When Ge4(CO3)Br6·H2O(001) surface (P2_1/m) is calculated with HSE06, with the vacuum from r2SCAN+rVV10, the electron affinity by HSE06 at the most stable face is 3.02 eV.